{"compound": "tetragonal AgAu5Ga", "space_group": "P4/mmm", "method": "DFT (r2SCAN)", "net magnetic moment [μB/atom]": 0.00}
{"compound": "tetragonal ordered ZnSn0.5Si0.5As2", "space_group": "I-4", "system": "(100) facet", "method": "RPBE", "remark": "relaxed again to a volume 8% larger than its try's", "adsorption energy of O by RPBE [eV]": -0.36, "adsorption energy of CO by RPBE [eV]": -0.16, "adsorption energy of O less that of CO by RPBE [eV]": -0.20}
{"compound": "orthorhombic Ba2GeO4", "space_group": "Pna21", "method": "DFT (r2SCAN)", "net magnetic moment [μB/atom]": 0.00}
{"compound": "monoclinic Eu2Br5", "space_group": "P21/m", "method": "r²SCAN+rVV10", "volume [Å³/atom]": 31.4}
{"compound": "NaRh4As12", "space_group": "Im-3", "method": "DFT (PBEsol)", "formation energy [eV/atom]": -0.47}
{"compound": "orthorhombic Ti3SnO8", "space_group": "Cmmm", "method": "hybrid DFT (HSE06)", "calculated band gap [eV]": 3.36}
{"compound": "calcium-ferrite-type CaGa2O4", "space_group": "Pnma", "system": "(101) surface", "method": "band alignment in G0W0 (on r²SCAN's bands)", "ionisation energy by G0W0 [eV]": 8.99, "electron affinity by G0W0 [eV]": 3.21}
{"compound": "ZnGeO3 ilmenite", "method": "hybrid DFT (HSE06)", "complexity factor of the electrons in HSE06": 1, "electron mass in HSE06, in the lightest direction [mₑ]": 0.27, "electron mass in HSE06, in the heaviest direction [mₑ]": 0.28, "assured complexity factor of the electrons in HSE06": 1, "assured density-of-states mass of the electrons in HSE06 [mₑ]": 0.27, "least vertical distance from the electrons' band to the next, near its edge, in HSE06, up to 5 eV [eV]": 3.80}